Simulation summary

Co segregated at the Σ7 (321)[-111] symmetric tilt grain boundary in fcc Rh, substituting for Rh 0.5 Å from the boundary plane, one solute atom per 0.81 nm² / r2SCAN (remark: this method missed its lab check) / segregation energy from substitutional solution in bulk rhodium (negative when the solute is bound): -0.22 eV